With DD-PBE0 on HSE06 geometries, we obtain for a Mn–vacancy defect pair (Mn_Ga–Va_Ga) in wurtzite GaN (P63mc) (charge +1, spin 2, about C1 symmetry, nucleus: Ga with 4 N at 1.93 to 1.94 Å, 4.53 Å from the atom with the most spin) (remark: a state with opposed spins is lower; the ground state is unsure; the isotropic part lacks core polarization) a Fermi contact term for ⁶⁹Ga of -24.3 MHz and a dipolar hyperfine coupling T(⁶⁹Ga) (A∥ = A_iso + 2T) of -0.34 MHz.
Calculations on a Cl–N defect pair (Cl_O–N_O) in β-Ga2O3 (C2/m) (charge +1, spin 1/2, on the O site with 3 Ga at a mean 1.91 Å and the O site with 3 Ga at a mean 1.87 Å, about C1 symmetry, nucleus: Ga with 3 O at 1.83 to 1.86 Å and 1 N at 1.90 Å, 1.9 Å from the atom with the most spin) with hybrid DFT (HSE06) (remark: the isotropic part lacks core polarization) yield a Fermi contact term for ⁶⁹Ga of -119 MHz and a dipolar hyperfine coupling T(⁶⁹Ga) (A∥ = A_iso + 2T) of 2.74 MHz.